## gas-phase reaction Sn(hmds)2 + H2O → Sn(hmds)(OH) + SiMe3(NHSiMe3), hmds: bis(trimethylsilyl)amido
r²SCAN-D4//PBE0-D3(BJ) results
remark: not checked against measurements; the reactants first form a complex; the barrier from the reactants' complex may be much higher
enthalpy of activation at 298 K (one step, relative to separated reactants): -31.6 kJ/mol

## cyclo[CH(SiCl3)CHCHCHCH]* → C5H5* + SiCl3* on the Si-terminated (011) surface of MnP-type RhSi (b < a < c)
harmonic transition-state theory on rev-vdW-DF2 results
remark: this method missed its lab check on barriers
log10 of the forward rate constant in s⁻¹ at 200 °C: -2.2
log10 of the forward rate constant in s⁻¹ at 300 °C: 0.8
log10 of the forward rate constant in s⁻¹ at 400 °C: 2.9
log10 of the reverse rate constant in s⁻¹ at 300 °C, per site at unit coverages: -3.8
log10 of the reactive sticking probability at 300 °C: -3.8

## (001)-oriented TiO2/ZrO2 superlattice in the rutile structure, 1 and 3 cation planes in turn, stress-free, space group Cmmm, the ideal rutile cell's axes a ≤ b, single domain at 0 K and fixed strain
DFT (LDA) results
remark: the same calculation in r2SCAN+rVV10 missed its lab check; undoped rutile TiO2 comes out much too soft
average static dielectric constant: 62.2
static ε_r normal to the layers: 68.7
static dielectric constant along a: 59.0
zero-frequency dielectric constant for E ∥ b: 59.0
static dielectric tensor component ε_cc: 68.7

## one K atom on an ideal, vacancy-free GaSe ML membrane (freestanding)
rev-vdW-DF2 on r²SCAN+rVV10 geometries results
remark: not checked against measurements
permeation barrier across the sheet, referenced to the landing site: 2.85 eV

## bixbyite In2O3 [Ia-3], Si on In's site next to interstitial O, charge +2, spin 1/2, on the In site with 6 O at a mean 2.19 Å, about C1 symmetry, nucleus: In with 6 O at 2.07 to 2.49 Å, 3.09 Å from the atom with the most spin
DD-PBE0 on HSE06 geometries results
N↑ − N↓ in the atom's Voronoi cell: 0.002 electrons

## H_i in a-In-Ga-Zn-O (In:Ga:Zn = 1:3:6), model 6 (154 atoms/cell), Fermi level at E_C, reservoir ½H2
HSE06 (relaxed in HSE06) results
remark: a learned potential made the glass; the activation energy is too high, to judge by measurements
formation energy of the most stable site plus percolation barrier for migration, charge +1: 0.47 eV

## the aqueous equilibrium [Co(H2O)6]²⁺ + HO2⁻ ⇌ [Co(HO2)(H2O)5]⁺ + H2O, ligand, in any protonation state: peroxide
ωB97M-V/SMD//B3LYP-D4 with no outer waters results
remark: this method missed its lab check; the method's mean absolute error on like measurements is 8.1 log units
base-10 logarithm of the binding constant K at 25 °C: 11.0
ΔG° of reaction at 25 °C: -62.8 kJ/mol

## fragmentation of surface-bound Mo(CO)₆ into surface-bound Mo(CO)₅ and CO on the (110) face of molybdenum initially covered by 4.6 CO/nm², slab cell with a surface area of 1.75 nm²
rev-vdW-DF2 results
remark: the barrier may be too high, as the path starts above the reactants' lowest state
breaking Mo-C bond distance at the TS: 2.80 Å
transition-state imaginary-mode wavenumber with immobile slab atoms, sign dropped: 80 cm-1
q_ads(TS), net Bader charge: -2.68 e
ZPE(TS) − ZPE(reactant state): 0.00 eV

## Cu-substituted NiAl(110) (one Al replaced in the terminating Al/Ni plane)
rev-vdW-DF2 results
remark: this method missed its lab check on pure metals
substitution energy of Cu for Al relative to bulk Cu and bulk Al: 1.33 eV
segregation energy relative to the equivalent site 4.2 Å below the surface (negative if this site is favored): 0.25 eV

## gas-phase reaction SiF3CH3 → SiF3CH2 + H
CCSD(T)//PBE0-D3(BJ) results
remark: not checked against measurements
ΔH_rxn at 298 K: 429.7 kJ/mol

## the aqueous oxidation of the Ge-H bond of Ge(SiH3)2(OH)-H (a cluster model of SiGe) by H2O2, 3 further explicit waters, etchant at 1 mol/L, one-step oxidation
ωB97M-V/C-PCM//B3LYP-D4 results
remark: this method missed its lab check; B3LYP-D4 and ωB97M-V disagree, so the saddle may be misplaced; probably too high, as this functional overestimates saddles with a long O-O bond; ωB97M-V's barriers for Ge and SiGe are far above those from measured etch rates
effective activation Gibbs energy at 25 °C (maximum rise above the lowest preceding minimum, reactants included): 155.7 kJ/mol
common logarithm of the transition-state theory (TST) rate per bond per second in 1 molar etchant at 25 °C: -14.5

## N on Te's site beside a vacancy of Te across the layer in free-standing monolayer 2H-MoTe2
DFT-HSE06 results
remark: not checked against measurements
binding energy E_b (neutral defects, energy cost of separating the pair): 1.48 eV

## gaseous Zr(MeCp)2Me(OMe), name: methoxo(methyl)bis(methylcyclopentadienyl)zirconium
binary-encounter-Bethe (BEB) theory on Hartree-Fock orbitals with an ωB97M-V threshold results
remark: not checked against measurements; Hartree-Fock's electronic state may differ from DFT's
total electron-impact ionization cross section Q_ion(50 eV): 35.7 Å²
total electron-impact ionization cross section Q_ion(70 eV): 38.0 Å²
total electron-impact ionization cross section Q_ion(100 eV): 37.1 Å²
total electron-impact ionization cross section Q_ion(200 eV): 29.5 Å²
total electron-impact ionization cross section Q_ion(500 eV): 17.4 Å²
total electron-impact ionization cross section Q_ion(1000 eV): 10.5 Å²

## InGaZnO4 (amorphous, low density, 5.53 g/cm³), Zn atom (bonded to 4 O at 1.96 to 2.26 Å), quenched structure 4, no defects
r²SCAN with semicore states results
remark: such values missed their lab check; a learned potential made the glass
⁶⁷Zn quadrupole coupling C_Q (eQV_zz/h): 31.9 MHz

## the gas-phase dissociative ionization e⁻ + GaH3(NMe3) → GaH2(NMe3) + H⁺ + 2 e⁻
PBE0-D3(BJ)//ωB97X-D3(BJ) results
remark: not checked against measurements
0 K thermochemical limit for the reaction: 17.06 eV

## ferroelectric o-phase (Pca21) Hf0.5Zr0.5O2 (111) layer between two grounded Ru (0001) contacts, 6 cation planes thick, ordered alloy, hcp Ru strained to fit the film, abrupt single-domain model, polarization counted from cubic fluorite, with Ta in place of all the outermost cations and 1/2 O added for each outermost cation at its top interface, polarized away from the top interface
r²SCAN+rVV10 results
remark: not checked against measurements
zero-field OOP polarization of the mid-film geometry (ref. cubic fluorite): 40.4 μC cm⁻²
electric displacement D at the film center: 43.2 μC cm⁻²
mid-film strain along the film normal, referenced to bulk with identical in-plane lattice constants: 0.0 %
average out-of-plane polar displacement of cations relative to anions in the bulk: 0.17 Å

## Si0.5Ge0.5(100)-(2×1) with the dangling bond of each dimer atom saturated by one Cl, reaction GeH4 → GeH3* + H*, cell footprint 1.22 nm²
rev-vdW-DF2//r²SCAN+rVV10 results
remark: r2SCAN+rVV10 missed its lab check on barriers; one random arrangement of the alloy
reaction barrier from the adsorbed state: 1.64 eV
transition-state energy referenced to the reactants at infinite separation: 1.51 eV

## the gas-phase dissociative ionization e⁻ + GeOI2 → GeI2⁺ + O + 2 e⁻
PBE0-D3(BJ)//ωB97X-D3(BJ) results
remark: not checked against measurements
0 K thermochemical limit for the reaction: 12.27 eV

## Gd-Ta co-doped m-HfO2 (P21/c), 6.25 cat% Gd and 6.25 cat% Ta, fully relaxed, single Hf28Gd2Ta2O64 SQS
r²SCAN+rVV10 results
density: 10.068 g/cm^3
effective frequency of the polar phonons: 338 cm-1

## silicon at a Σ5 coincidence-site-lattice symmetric tilt boundary in fcc Ir, (210) plane and [001] tilt axis, Ir-site substitution, solute areal density 1.21 nm⁻²
LAK + Landauer transport results
remark: the same calculation in r2SCAN missed its lab check on pure metals' clean boundaries; may not be converged
added area-specific resistance vs. the undoped boundary: 0.117 fΩ m²
specific resistance: 0.602 fΩ m²
mean probability of electron backscattering at the interface: 54.9 %
conductance per area from the Landauer formula: 0.9111 ×10¹⁵ S/m²

## gas-phase dissociation Cu(acac)(N2) → Cu(acac) + N2, acac: acetylacetonato
PBE0-D3(BJ)//ωB97X-D3(BJ) results
remark: not checked against measurements
bond strength (BDE, 0 K): 0.83 eV

## GeH4 adsorbed at the a-Al2O3 surface with an F density of 7.2 per nm², not dissociated, surface concentration 0.90E14 cm-2
r²SCAN+rVV10 results
remark: one small patch, and a learned potential made the glass; the surface is metastable, as it has a lower form
q_ads (Bader, net): 0.04 e
shift in the local vacuum level above the surface upon adsorption: -0.54 eV

## Ru(0001) (clean surface), reaction HfI4 → HfI3* + I* at a full inhibitor layer of acetic acid (bound by AcOH → C2H3O2* + ½ H2; 7.6 per nm²), 1.57 nm² supercell, gas pressure 10 Pa
transition-state theory on optB88-vdW//r²SCAN+rVV10 results
remark: not checked against measurements; from a constrained structure, not a true saddle; the inhibitors move aside, over an unknown barrier; the top may be a constrained point on the way into the layer; with estimated vibrations
log10 of the net rate per site in s⁻¹ at 150 °C, ignoring competing reactions: -10.0
log10 of the net rate per site in s⁻¹ at 250 °C, ignoring competing reactions: -8.3
log10 of the net rate per site in s⁻¹ at 350 °C, ignoring competing reactions: -7.2

## Si dangling bond (backed by three O) with As in place of the Si near the interface of SiO2 on Si(001), 3.1 Å into the a-SiO2 from interface 1
DFT-HSE06 results
remark: one site in one model; shallow levels aren't counted
thermodynamically stable charge state across the entire band gap of Si: 0.00 e